PET-MAD-S 1.6 (machine-learned potential) run on GaAlNP (Cm), Te-for-P substitution (TeP) (site 2 of 3), 1 of 9 replaced finished: substitution energy = 1.47 eV
optPBE-vdW run on LaCN2F (Cmcm), (100) surface, 7.7 Å film finished: calculated Eg^dir = 3.119 eV
HSE06 run on CsAuSe3 (C2/c), (001) surface, 7.1 Å film finished: mean nearest-neighbour (NN) spacing = 2.622 angstrom, extent of the slab's atomic coordinates along the surface normal = 6.321 angstrom, minimum interatomic distance = 2.357 angstrom
PET-OMat-S (machine-learned potential) run on In2Ga3Al3P8 (Pm), Ti-for-Al substitution (TiAl) (site 2 of 3), 1 of 6 replaced finished: substitution energy = 0.71 eV
HISS run on rhombohedral perovskite lanthanum aluminate, Nb-for-La substitution (NbLa), 1 of 8 replaced finished: calculated energy of the lowest unoccupied state relative to the highest occupied state = 3.202 eV, total spin magnetic moment of the cell = 2 μB, largest on-site spin moment = 1.291 μB
MS2 run on ordered Mg0.5Cd0.5Te (Pmn21), (100) surface plane, 11.4-Å-thick slab finished: electron affinity χ = 3.41 eV
PBEsol run on Pt3Zn2 (R-3m) finished: V/N = 14.4 A^3/atom
r2SCAN run on eulytine (bismuth orthosilicate), Cd-for-Si substitution (CdSi), 1 of 6 replaced finished: unit cell dimension a = 10.43 angstrom, average distance from the dopant site to its 4 nearest neighbors = 2.125 angstrom, ΔV_atom/V_atom = 3.508 %
HSE06 run on Sc3PTe (P21/m) finished: near-Fermi-level density of states (DOS, window half-width ≈ 0.2 eV) = 0.573 states/eV per atom
HSE06 run on BaSrPt (P3m1), neutral Sr monovacancy (VSr), relative to the pure elements, supercell of 27 atoms (remark: doubtful: it includes the strain energy of another functional's geometry) finished: defect formation energy = 2.41 eV
HSE06 run on RuRh2Co2Al5 (Cm), Fe-for-Al substitution (FeAl) (next to 6 Al, 3 Co, 4 Rh and 1 Ru), 1 of 15 replaced finished: near-Fermi-level density of states (DOS, window half-width ≈ 0.4 eV) = 0.242 states/eV per atom, spin polarization ratio near the Fermi energy = 6.80 %, total spin magnetic moment of the cell = 7.657 μB, largest on-site spin moment = 3.500 μB
HSE06 run on Li8O2Br3Cl (Amm2) finished: calculated bandgap = 6.12 eV
r2SCAN run on Hf6TiC4N3 (R3m) finished: unit cell dimension a = 3.226 angstrom, c-axis lattice parameter = 55.08 angstrom
HSE06 run on BaI2O6 (C2/c), (110) surface plane, 12.3-Å-thick slab finished: calculated Eg^dir = 5.219 eV
PBEsol run on PtAu3 (P4/mmm), (110) surface plane, 4.1-Å-thick slab finished: E_surf = 1.48 J/m2
r2SCAN run on NbW2Mo8 (C2/m), neutral Nb-on-W antisite (NbW), 33-atom supercell finished: mean outward relaxation of the nearest neighbours around the defect = 0.018 angstrom, largest displacement of a host atom = 0.021 angstrom